Calculated properties

1. (103) anti-Ruddlesden–Popper Ca4As2O surface in I4/mmm, terminated by a half layer of Ca over As: r2SCAN γ_surf 0.93 J m⁻²
2. hafnon (hafnium orthosilicate), H_i–V_Si pair: HSE06 (remark: shallow levels aren't counted) lowest stable q -3 e
3. rutile stannic oxide, V_O–Ga_Sn pair: r2SCAN minimum energy found with respect to the nearest pair for charge +1 and defect–defect distance 3.61 Å 0.80 eV, minimum energy found with respect to the nearest pair for charge +1 and defect–defect distance 3.81 Å 0.90 eV, minimum energy found with respect to the nearest pair for charge +1 and defect–defect distance 4.26 Å 0.82 eV, minimum energy found with respect to the nearest pair for charge +1 and defect–defect distance 4.67 Å 0.73 eV, minimum energy found with respect to the nearest pair for charge +1 and defect–defect distance 4.83 Å 0.82 eV
4. BaAu2InSn in P4/nmm, (112) surface, ending in AuIn over Ba2Au2Sn2: r2SCAN γ_surf 0.60 J m⁻²